Calculated properties

Calculations on urusovite CuAlO(AsO$_{4}$) with r2SCAN meta-GGA yield a mean onsite force constant of the copper atoms of 209 N/m, a mean onsite force constant of the aluminum atoms of 446 N/m, a mean onsite force constant of the arsenic atoms of 794 N/m and a mean onsite force constant of the oxygen atoms of 299 N/m.

With r²SCAN+rVV10, we obtain for Ag$_{2}$SiTe$_{3}$ [Cmc2$_{1}$] a mean onsite force constant of the silver atoms of 52 N/m, a mean onsite force constant of the silicon atoms of 167 N/m and a mean onsite force constant of the tellurium atoms of 118 N/m.

With r²SCAN+rVV10, we obtain for CaY$_{2}$Te$_{2}$Se$_{2}$ [P2/m] a mean onsite force constant of the calcium atoms of 71 N/m, a mean onsite force constant of the yttrium atoms of 113 N/m, a mean onsite force constant of the tellurium atoms of 85 N/m and a mean onsite force constant of the selenium atoms of 92 N/m.

With r2SCAN meta-GGA, we obtain for LaMn$_{2}$SiN [Cmcm] a mean onsite force constant of the lanthanum atoms of 131 N/m, a mean onsite force constant of the manganese atoms of 161 N/m, a mean onsite force constant of the silicon atoms of 144 N/m and a mean onsite force constant of the nitrogen atoms of 154 N/m.

With r2SCAN meta-GGA, we obtain for NaHSO4·H2O [Cc] a mean onsite force constant of the sodium atoms of 52 N/m, a mean onsite force constant of the hydrogen atoms of 258 N/m, a mean onsite force constant of the sulfur atoms of 1274 N/m and a mean onsite force constant of the oxygen atoms of 437 N/m.

With r2SCAN meta-GGA, we obtain for KCuPO$_{4}$ (potassium copper phosphate) [Cmce] a mean onsite force constant of the potassium atoms of 37 N/m, a mean onsite force constant of the copper atoms of 238 N/m, a mean onsite force constant of the phosphorus atoms of 965 N/m and a mean onsite force constant of the oxygen atoms of 331 N/m.

With r²SCAN+rVV10, we obtain for InSbSe$_{3}$ [Pnma] a mean onsite force constant of the indium atoms of 108 N/m, a mean onsite force constant of the antimony atoms of 99 N/m and a mean onsite force constant of the selenium atoms of 96 N/m.

With r²SCAN+U, we obtain for Cr(SO$_{4}$)F [P-1] a mean onsite force constant of the chromium atoms of 388 N/m, a mean onsite force constant of the sulfur atoms of 1224 N/m, a mean onsite force constant of the oxygen atoms of 388 N/m and a mean onsite force constant of the fluorine atoms of 157 N/m.